Simulation summary

Task: estimate the DD-PBE0 on HSE06 geometries result for a H interstitial defect paired with a substitutional Ta impurity at the Hf site in HfO2 (hafnium oxide) in Pca2_1, #29 (charge -3, spin 1/2, about C1 symmetry, nucleus: Hf with 8 O at 2.03 to 2.61 Å, 3.65 Å from the atom with the most spin) (remark: the electron may be partly the host's own).
Answer: atomic spin population (Voronoi partitioning) 0.005 electrons